Computed values

formula  system  theory  remark  result
α-quartz SiO2(10-10) with 7.6 vicinal silanols per nm²  etch step (*O)3Si(OH) + HF(g) + HF(g) → (*O)3SiF + HF(g) + H2O(g) (HF replacing OH, with a second HF as the proton's relay), 1.31 nm² cell  RPBE//r2SCAN+rVV10  r2SCAN+rVV10 missed its lab check on barriers  energy barrier from the adsorbed reactants to the transition state 1.43 eV; ΔETS vs. isolated reactants 0.75 eV; reverse barrier height measured from the adsorbed product state 1.25 eV; overall reaction barrier, taken as the greatest climb from any state to a later one on the energy profile including desorption 1.52 eV
hydrogen-passivated (2×1) reconstruction of the silicon (001) surface, outside the reaction site  reaction C2H4(g) → C2H4* (addition to dangling bonds; one C atom bonds to each site) at the two atoms of one dimer (bare Si and bare Si), 2.36 nm² surface cell  HSE06-D3(BJ)//r2SCAN+rVV10  r2SCAN+rVV10 missed its lab check on barriers  activation barrier from the adsorbed state 0.09 eV; energy of the transition state above the separated reactants -0.60 eV; backward reaction barrier 1.87 eV
otherwise unpassivated Si(001)-(2×1)  reaction SiH2* → SiH* + H* (decomposition of an adsorbed fragment; the group's H moves to a surface Si atom that is two bonds from its site) bridging the two atoms of one dimer (Si and Ge), 2.36 nm² surface cell  rev-vdW-DF2//r2SCAN+rVV10  r2SCAN+rVV10 missed its lab check on barriers; the path was followed in a higher electronic state  activation energy 0.93 eV; backward reaction barrier 0.83 eV